| Compound | Space group | System | Method | Computed band gap [eV] | experimental value |
|---|---|---|---|---|---|
| NbWSe5 | Pmn21 | at 2.5 GPa | HSE | 0.00 | - |
| HfSnO4 | P-4m2 | - | revPBE | 1.87 | - |
| Cu | I4/mmm | - | LDA | 0.00 | Cu (Fm-3m): band gap = 0 eV (a metal, no gap) |
| PbMoO5 | Amm2 | on the lattice of SnMoO5 | GGA-PBE | 0.00 | - |
| Li2ZrMoO4 | P-6m2 | -3% biaxial strain in the (0001) plane | GGA-PBE | 0.00 | - |
| MoCrN2 | Pmm2 | - | LDA (VWN) | 0.00 | - |
| Ni3Sb | R-3m | - | GGA-PBEsol | 0.00 | - |
| ordered KTa0.5Nb0.5O3 | R3m | +4.5% biaxial strain in the (0001) plane | HSE | 3.97 | unstrained KTa0.5Nb0.5O3 (alloy): band gap = 3.6 eV |
| WNbCSi | P4/mmm | - | LDA (VWN) | 0.00 | - |
| SiC3 | Pmm2 | at 8 GPa | r²SCAN | 0.00 | - |
| Sn3TiO6 | P4/mmm | - | GGA-PBE | 1.30 | - |
| IrPtSi2 | P21/m | +0.75% biaxial strain in the (001) plane | GGA-PBE | 0.00 | - |
| VTaCSi | R3m | at 5 GPa | SCAN | 0.00 | - |
| SnSi7 | P3m1 | +2% biaxial strain in the (0001) plane, other dimensions held | r²SCAN | 0.15 | - |
| Rh3Ir3HfAs4 | Amm2 | +2% biaxial strain in the (100) plane | GGA-PBE | 0.00 | - |
| Fe5Co3B4 | Cm | -0.8% biaxial strain in the (010) plane | LDA | 0.00 | - |